Calculated properties

formula & space group & theory & electronic density of states near the Fermi level (within about 0.4 eV) [states/eV per atom] \\
\hline
RuIrNi$_2$Al$_4$ & #166 & r2SCAN & 0.458 \\